Computed values

* α-cristobalite SiO₂(101) surface with 4.9 single silanols/nm², etch step (*O)SnF3 + HF(g) → *OH + SnF4(g) (HF breaking the last Sn-O back bond; once the site has reacted with 2 HF; Sn in place of the reacting Si atom; the site also has a dative bond to *OH), cell area 1.63 nm²: r2SCAN+rVV10 length of the newly formed O–H bond in the product 0.97 Å